First-principles data

## *CHNH2 → *CHNH + *H over W(110)
optB88-vdW//rev-vdW-DF2 results
remark: not checked against measurements
reaction energy (each species adsorbed separately): -1.10 eV

## a-InGaZnO (In:Ga:Zn = 1:2:1), O atom (bonded to 1 In, 1 Ga and 1 Zn; to 1 In and 2 Ga without the defect; 3.03 Å from the defect) at interstitial H (charge -1; as H on metal; nearest metals Zn at 1.5 Å, Ga at 2.1 Å, In at 3.3 Å, Zn at 3.4 Å and Ga at 3.5 Å)
HSE06 on r²SCAN geometries results
remark: such values missed their lab check; a learned potential made the glass; usually not the lowest form at this charge; includes a lasting rearrangement of the glass
quadrupole coupling C_Q of ¹⁷O: -4.10 MHz

## *ZnF2 → *ZnF + *F over Ir(111)
harmonic transition-state theory on optB88-vdW//rev-vdW-DF2 results
remark: the same calculation in rev-vdW-DF2 missed its lab check on barriers
log10 of the forward rate constant in s⁻¹ (200 °C): 10.5
log10 of the forward rate constant in s⁻¹ (300 °C): 10.8
log10 of the forward rate constant in s⁻¹ (400 °C): 11.0
log10 of the backward rate constant in s⁻¹ (300 °C, per site at unit coverages): 11.2
log10 of the reaction probability per collision from the gas (300 °C): 0.0

## fluorine-terminated m-HfO2(-111) with a F surface density of 18.3 nm⁻², etch step *HfF5 + HCl(g) → *HfF5-Cl + H (on 1 F) (HCl splitting its H-Cl bond), surface area of 1.31 nm² per cell
rev-vdW-DF2//r²SCAN+rVV10 results
remark: not checked against measurements; the surface is metastable, as it has a lower form
adsorption energy before reaction (negative if bound): -0.25 eV

## the reaction SiHCl2* → SiHCl* + Cl* on Si-terminated NbSi2(10-12)
optB88-vdW//rev-vdW-DF2 results
remark: the same calculation in rev-vdW-DF2 missed its lab check
activation barrier from the adsorbed reactant: 0.22 eV

## a-InGaZnO (In:Ga:Zn = 3:1:2), In atom (bonded to 5 O at 2.09 to 2.23 Å), melt-quench model no. 3, without defects
LAK on r²SCAN geometries results
remark: such values missed their lab check, which had only other elements; a learned potential made the glass; the sign means little, as η is near 1
quadrupole coupling C_Q of ¹¹⁵In: 165 MHz

## Pca2₁ ZrO2 with Al on 12.5% and Nb on 12.5% of the cation sites, unstressed, a single quasi-random Zr24Al4Nb4O64 supercell, uniform P reversal in which polar and spacer layers trade places
r²SCAN+rVV10 results
remark: not checked against measurements
switching barrier: 20.4 meV per formula unit
energy of the reversed state relative to the start, with the dopants left in place: 5.3 meV per formula unit
spontaneous polarization (half the charge switched along c): 35.9 μC/cm²

## amorphous In-Ga-Zn oxide (In:Ga:Zn = 2:2:1), O atom (bonded to 1 In and 2 Ga at 1.83 to 2.06 Å), defect-free, quenched sample 2
DFT-r2SCAN results
remark: such values missed their lab check; a learned potential made the glass
quadrupole coupling C_Q of ¹⁷O: 4.89 MHz
field-gradient asymmetry η: 0.26

## α-gallium mononitride, Cr_Ga defect, charge 0, spin 3/2, about C1 symmetry, nucleus: Ga with 4 N at 1.94 to 1.96 Å, 3.21 Å from the atom with the most spin
DFT-HSE06 results
remark: the isotropic part lacks core polarization
principal ⁶⁹Ga hyperfine value (smallest in size): 16.2 MHz
principal ⁶⁹Ga hyperfine value (middle in size): 16.4 MHz
principal ⁶⁹Ga hyperfine value (largest in size): 19.4 MHz

## CH3C adsorbed on C54-TiSi2(111) with Si termination
rev-vdW-DF2 results
remark: this method missed its lab check
formation energy (against CH4(g) and H2(g)): 1.86 eV

## Si–Cl cleavage of Si(OH)3-Cl by F⁻ (in water), with 3 extra explicit water molecules and 1 M etchant, via an associative route
PBE0-D3(BJ)/SMD//B3LYP-D4 results
remark: this method missed its lab check; the change with temperature is unreliable
log10 of the Eyring rate per bond in s⁻¹ (80 °C, 1 mol/L of etchant): 6.7

## clean C54 TiSi2(001) versus amorphous SiO2 with 4.1 OH groups per nm², initial uptake of tricarbonyl(trimethylenemethane)ruthenium after the inhibitor butanethiol (100 Pa; a full layer wherever it stays), p_precursor = 10 Pa
transition-state theory on rev-vdW-DF2//r²SCAN+rVV10 (no better than guessing on published processes) results
remark: this method missed its lab check on sticking probabilities; first steps on ideal surfaces, not a film's selectivity; one patch of a glass that a learned potential made; the limits are for a further step that takes 1 s or no time; the reference surface relaxed to a lower form; the slab has a lower form; this approach missed its lab check on selectivity; uptake on TiSi2(001) is rough
lower limit of log10 of the uptake rate on TiSi2(001) over that on SiO2 (250 °C): -33.1
lower limit of log10 of the uptake rate on TiSi2(001) over that on SiO2 (350 °C): -27.9
upper limit of log10 of the uptake rate on TiSi2(001) over that on SiO2 (250 °C): -30.7
upper limit of log10 of the uptake rate on TiSi2(001) over that on SiO2 (350 °C): -23.8

## shorted metal-ferroelectric-metal structure of Pca2_1 Hf0.5Zr0.5O2(001) with Ti-terminated TiN(111) as top and bottom electrodes, 8 cation planes thick, ordered alloy, rock-salt TiN strained to fit the film, abrupt single-domain model, polarization counted from cubic fluorite, with 1 O added for each outermost cation at its top interface, polarized away from the top interface
r²SCAN+rVV10 results
remark: not checked against measurements; the film became distorted at an interface; the reference film became distorted at an interface
shift of the top interface's electron barrier from the stoichiometric interface's: 0.61 eV

## cubic strontium titanium trioxide (SrTiO3) (space group Pm-3m), cubic perovskite structure, in tension along [110], other stresses relaxed
DFT-r2SCAN results
remark: in r2SCAN the structure is unstable, or nearly so, even before it's strained; run without spin, though a magnetic state lies lower at the highest stress
true tensile stress (at 45% tensile strain): 56.6 GPa
true tensile stress (at 47.5% tensile strain): 56.1 GPa
true tensile stress (at 50% tensile strain): 55.1 GPa

## monoclinic ZrO2, space group P21/c, doped with gallium (12.5% of cation sites) and containing 3.12% compensating oxygen vacancies, lattice-matched to the polar phase's (111) plane under -2% biaxial strain, own minimum-energy orientation, cation disorder from a single Zr28Ga4O62 SQS
DFT-PBEsol results
remark: not checked against measurements; the monoclinic phase is strongly distorted
calculated band gap (counting any defect levels): 3.68 eV

## α-cristobalite SiO2(101) with 4.9 single silanols per nm², Br atom (in Br2H2HfN; bonded to Hf; one of 2 alike) of the adsorbed product of the step O-HfBr3* + NH3 → O-HfBr2(NH2)* + HBr (earlier: HfBr4 binds at O-H and loses Br as HBr), coverage 0.61 per nm²
r²SCAN on r²SCAN+rVV10 geometries results
remark: the product may have lower forms
Bader charge of Br (ground state): -0.58 e
Bader charge of Br (with the core hole, counting its charge): 0.14 e
adsorbate's gain of Bader electrons with the core hole (which overstates the charge transfer): 0.14
range of the initial-state Br 3d5/2 shifts over the like atoms (highest less lowest): 0.23 eV

## reaction SiH2I2* → SiH2I* + I* on Si-terminated PtSi(011) (axes b < a < c) precovered with 6.3 Cl per nm², in-plane cell area 1.58 nm²
optB88-vdW//rev-vdW-DF2 results
remark: not checked against measurements; the surface itself rearranges
reaction energy (each species adsorbed separately): 0.31 eV

## amorphous In-Zn oxide (In:Zn = 1:1), O atom (bonded to 2 In and 2 Zn at 1.95 to 2.21 Å), defect-free, quenched sample 1
HSE06 on r²SCAN geometries results
remark: such values missed their lab check; a learned potential made the glass
quadrupole coupling C_Q of ¹⁷O: 1.39 MHz

## anatase TiO2, (112) film at -2% biaxial strain, space group C2/c, the ideal anatase cell's axes a ≤ b, single domain at 0 K and fixed strain
r²SCAN+rVV10 with PBEsol's Born charges and ε∞ results
remark: this method missed its lab check
lowest principal static permittivity: 25.8
middle principal static permittivity: 49.3
highest principal static permittivity: 57.9

## diamond cubic Si (space group Fd-3m), Al on Si's site next to interstitial O, charge +1, C2v symmetry, atom: the defect's O, with 1 Al and 2 Si as neighbours
DFT-r2SCAN results
on-site force constant (stiffest axis, with all other atoms held): 18.3 eV/Å²
on-site force constant (middle axis, with all other atoms held): 13.2 eV/Å²
on-site force constant (softest axis, with all other atoms held): 3.65 eV/Å²

## orthorhombic ZrAl intermetallic (space group Cmcm), no deviation from stoichiometry
PBEsol + transition-state theory with r²SCAN vibrations results
remark: the same calculation in r2SCAN missed its lab check on diffusion in compounds; a lower path may exist
Arrhenius activation energy at 300 °C of the net-transport (not tracer) diffusivity of Al (along b): 4.04 eV
log10 of the net-transport (not tracer) diffusivity of Al in cm²/s at 100 °C (along b): -53.9
log10 of the net-transport (not tracer) diffusivity of Al in cm²/s at 300 °C (along b): -34.8
log10 of the net-transport (not tracer) diffusivity of Al in cm²/s at 400 °C (along b): -29.6

## *SiHI → *SiI + *H over Mo(321)
r²SCAN+rVV10//rev-vdW-DF2 results
remark: the same calculation in rev-vdW-DF2 missed its lab check
activation barrier from the adsorbed reactant: 0.03 eV

## gaseous RhI⁺, cation of: rhodium monoiodide
ωB97M-V//ωB97X-D3(BJ) results
remark: a ground state's spin is unsure
ground-state spin multiplicity: 4

## a-InGaZnO (In:Ga:Zn = 5:1:3), O atom (bonded to 2 Ga and 1 Zn; 2.69 Å from the defect) at interstitial H (charge -1; as H on metal; nearest metals In at 1.8 Å, Ga at 2.0 Å, Ga at 2.6 Å, Zn at 2.8 Å and In at 3.4 Å)
LAK on r²SCAN geometries results
remark: such values missed their lab check; a learned potential made the glass; usually not the lowest form at this charge
quadrupole coupling C_Q of ¹⁷O: 4.32 MHz